First-principles data

formula; space group; case; theory; remark; E_surf [J/m²]; experimental value
rhombohedral ordered Cd₀.₅Zn₀.₅S; R3m; (112̄0) face, 7.9 Å film; Stillinger-Weber (force field); -; 1.01; -
monoclinic ordered LiGaSe₁.₅S₀.₅; Cm; (010) face, 3.9 Å film; PBE+D3; doubtful: it includes the strain energy of another functional's geometry; 0.33; -
rhombohedral CoNiGe₂Si₂; R3m; (112̄0) face, 7.8 Å film; GGA-PBE; doubtful: it includes the strain energy of another functional's geometry; 1.06; -
orthorhombic ordered TaW₁.₅Mo₀.₅; Cmm2; (010) face, 6.8 Å film; EAM (force field); -; 2.29; -
orthorhombic TiO₂; Pnma; (001) face, 13.5 Å film; GGA-PBEsol; -; 0.79; TiO2 (rutile, P42/mnm): mean surface energy 2.2 J/m² (surface enthalpy)
rhombohedral ordered CdS₀.₆Se₀.₄; R3m; (112̄0) face, 4.3 Å film; PET-OMAD-S (machine-learned potential); -; 0.32; -
rock-salt ScSe; -; (001) face, 21.6 Å film; PW91; doubtful: it includes the strain energy of another functional's geometry; 0.24; -
InS; Pnnm; (010) surface, 21.4 Å film; GGA-PBE; -; 0.76; -
AgSbTe2; R-3m; (11-20) surface, 6.4 Å film; GGA-PBE; doubtful: it includes the strain energy of another functional's geometry; 0.35; -
orthorhombic ordered Hf₀.₅Ti₀.₅GeSi; F222; (110) face, 6.5 Å film; r²SCAN; doubtful: it includes the strain energy of another functional's geometry; 1.54; -
trigonal Sn₃SSeTe; P3m1; (112̄0) face, 6.4 Å film; MACE-MPA-0 (machine-learned potential); -; 0.33; -
orthorhombic LiGaS₂; -; (010) face, 11.8 Å film; GGA-PBEsol; -; 0.53; -